Formula, System, Theory, Remark, Result
isolated Ag⁰–Ba⁰ atom pair, "vs. E_cm, classical scattering on the repulsive part of V(r), lowest state found", scalar-relativistic LDA, not checked against measurements, momentum transfer cross-section σ_mt at a collision energy of 100 eV 5.35 Å²; momentum transfer cross-section σ_mt at a collision energy of 300 eV 3.52 Å²; momentum transfer cross-section σ_mt at a collision energy of 1000 eV 2.04 Å²; momentum transfer cross-section σ_mt at a collision energy of 3000 eV 1.10 Å²
isolated I⁰–Hg⁰ atom pair, "vs. E_cm, classical scattering on the repulsive part of V(r), lowest state found", scalar-relativistic ωB97M-V, not checked against measurements, momentum transfer cross-section σ_mt at a collision energy of 100 eV 5.98 Å²; momentum transfer cross-section σ_mt at a collision energy of 300 eV 3.96 Å²; momentum transfer cross-section σ_mt at a collision energy of 1000 eV 2.31 Å²; momentum transfer cross-section σ_mt at a collision energy of 3000 eV 1.29 Å²
an isolated pair of neutral Ga and Hf atoms, "lowest electronic state found, classical scattering by the repulsive part of the potential, by centre-of-mass energy", scalar-relativistic r²SCAN, not checked against measurements, momentum transfer cross-section σ_mt at a collision energy of 100 eV 4.46 Å²; momentum transfer cross-section σ_mt at a collision energy of 300 eV 2.84 Å²; momentum transfer cross-section σ_mt at a collision energy of 1000 eV 1.62 Å²; momentum transfer cross-section σ_mt at a collision energy of 3000 eV 0.912 Å²
an isolated pair of neutral O and Nb atoms, "lowest electronic state found, classical scattering by the repulsive part of the potential, by centre-of-mass energy", scalar-relativistic PBE0, not checked against measurements, momentum transfer cross-section σ_mt at a collision energy of 100 eV 2.50 Å²; momentum transfer cross-section σ_mt at a collision energy of 300 eV 1.58 Å²; momentum transfer cross-section σ_mt at a collision energy of 1000 eV 0.792 Å²; momentum transfer cross-section σ_mt at a collision energy of 3000 eV 0.355 Å²
isolated V⁰–Hf⁰ atom pair, "vs. E_cm, classical scattering on the repulsive part of V(r), lowest state found", scalar-relativistic r²SCAN, not checked against measurements, momentum transfer cross-section σ_mt at a collision energy of 100 eV 3.90 Å²; momentum transfer cross-section σ_mt at a collision energy of 300 eV 2.54 Å²; momentum transfer cross-section σ_mt at a collision energy of 1000 eV 1.47 Å²; momentum transfer cross-section σ_mt at a collision energy of 3000 eV 0.792 Å²
isolated Li⁰–Y⁰ atom pair, "vs. E_cm, classical scattering on the repulsive part of V(r), lowest state found", scalar-relativistic ωB97M-V, not checked against measurements, momentum transfer cross-section σ_mt at a collision energy of 100 eV 2.09 Å²; momentum transfer cross-section σ_mt at a collision energy of 300 eV 1.04 Å²; momentum transfer cross-section σ_mt at a collision energy of 1000 eV 0.429 Å²; momentum transfer cross-section σ_mt at a collision energy of 3000 eV 0.156 Å²
isolated Mn⁰–Ba⁰ atom pair, "vs. E_cm, classical scattering on the repulsive part of V(r), lowest state found", scalar-relativistic LDA, not checked against measurements, momentum transfer cross-section σ_mt at a collision energy of 100 eV 4.23 Å²; momentum transfer cross-section σ_mt at a collision energy of 300 eV 2.71 Å²; momentum transfer cross-section σ_mt at a collision energy of 1000 eV 1.49 Å²; momentum transfer cross-section σ_mt at a collision energy of 3000 eV 0.791 Å²
isolated Br⁰–Xe⁰ atom pair, "vs. E_cm, classical scattering on the repulsive part of V(r), lowest state found", scalar-relativistic r²SCAN, not checked against measurements, momentum transfer cross-section σ_mt at a collision energy of 100 eV 5.60 Å²; momentum transfer cross-section σ_mt at a collision energy of 300 eV 3.39 Å²; momentum transfer cross-section σ_mt at a collision energy of 1000 eV 1.83 Å²; momentum transfer cross-section σ_mt at a collision energy of 3000 eV 0.952 Å²
isolated Cu⁰–Rh⁰ atom pair, "vs. E_cm, classical scattering on the repulsive part of V(r), lowest state found", scalar-relativistic MP2, "not checked against measurements; less sure, as one determinant describes the pair poorly", momentum transfer cross-section σ_mt at a collision energy of 3000 eV 0.774 Å²
isolated V⁰–Re⁰ atom pair, "vs. E_cm, classical scattering on the repulsive part of V(r), lowest state found", scalar-relativistic LDA, not checked against measurements, momentum transfer cross-section σ_mt at a collision energy of 100 eV 3.77 Å²; momentum transfer cross-section σ_mt at a collision energy of 300 eV 2.55 Å²; momentum transfer cross-section σ_mt at a collision energy of 1000 eV 1.50 Å²; momentum transfer cross-section σ_mt at a collision energy of 3000 eV 0.819 Å²
isolated S⁰–Ti⁰ atom pair, "vs. E_cm, classical scattering on the repulsive part of V(r), lowest state found", scalar-relativistic r²SCAN, not checked against measurements, momentum transfer cross-section σ_mt at a collision energy of 100 eV 3.18 Å²; momentum transfer cross-section σ_mt at a collision energy of 300 eV 1.91 Å²; momentum transfer cross-section σ_mt at a collision energy of 1000 eV 0.885 Å²; momentum transfer cross-section σ_mt at a collision energy of 3000 eV 0.391 Å²
isolated Li⁰–Na⁰ atom pair, "vs. E_cm, classical scattering on the repulsive part of V(r), lowest state found", scalar-relativistic PBE0, not checked against measurements, momentum transfer cross-section σ_mt at a collision energy of 100 eV 1.23 Å²; momentum transfer cross-section σ_mt at a collision energy of 300 eV 0.534 Å²; momentum transfer cross-section σ_mt at a collision energy of 1000 eV 0.167 Å²; momentum transfer cross-section σ_mt at a collision energy of 3000 eV 0.0506 Å²